## α-cristobalite SiO2(101) surface with 4.9 single silanol groups per nm², N atom (in CuH3N2; bonded to H, N and Cu) of the adsorbed product of the step O-Cu(hfac)* + N2H4 → O-Cu(NHNH2)* + Hhfac (earlier: Cu(hfac)2 binds at O-H and loses hfac as Hhfac), coverage 0.61 per nm²
r²SCAN ΔSCF on r²SCAN+rVV10 geometries results
remark: its lab check passed, but had no case like this; the product may have lower forms; less sure, as electrons probably drifted into a level that the hole pulls down; about the mean of a spin-split line
BE(N 1s) relative to E_vac of the surface prior to adsorption (single-line experimental calibration): 406.00 eV

## amorphous indium-zinc oxide (2:1 In:Zn), O atom (neighbours In at 2.12 Å (which has 6 O), In at 2.12 Å (3 O), In at 2.13 Å (5 O), In at 2.42 Å (6 O); 2.65 Å from the defect) at an O vacancy holding two H (charge 0; as two H on metals; the missing O was bonded to 4 In; nearest metals In at 1.7 Å, In at 2.4 Å, In at 2.4 Å, In at 2.8 Å and Zn at 3.7 Å)
r2SCAN results
remark: not checked against measurements; a learned potential made the glass; includes a lasting rearrangement of the glass; with the core hole its sign may differ
initial-state contribution to the O 1s binding energy shift from the average over O atoms in the defect-free film: 0.17 eV
initial-state chemical shift of the O 1s XPS binding energy from the same atom's defect-free value: 0.56 eV